r²SCAN run on Si dangling bond (backed by two Si and one O) with added Br near the interface of HfO2/SiO2 on Si(001), 0.6 Å into the Si from interface 1, the upper (001) face of Si against SiO2 (remark: one site in one model; the site was built around H, so may be tight; a lower structure may be missing; not checked against measurements) finished: passivation reaction energy ΔEr (products minus reactants, Br₂ molecules as the atom reservoir, EF at mid-gap of Si) = -2.02 eV, E(products) − E(reactants) for passivation by HBr yielding 1/2 H₂, with εF at silicon midgap = -1.49 eV
HSE run on Si dangling bond (backed by two N and one O) with added Br near the interface of SiO2 on Si3N4, 0.7 Å into the amorphous Si3N4 from interface 2 (remark: one site in one model; the site was built around H, so may be tight; a lower structure may be missing; not checked against measurements) finished: ΔE_pass relative to Br₂ molecules, EF at mid-gap of a-Si₃N₄ (negative = exothermic) = -2.03 eV, defect passivation energy using HBr precursor, 1/2 H₂ released, mid-gap Fermi level of amorphous Si₃N₄ (negative = energy released) = -1.48 eV